Computed values

Formula & Symmetry & System & Functional & V/N [Å^3/atom] \\
\hline
GeSi2C2Sn & P3m1, #156 & uniaxial strain ∥ [11-20]: +0.8% & SevenNet-0 (machine-learned potential) & 15.6 \\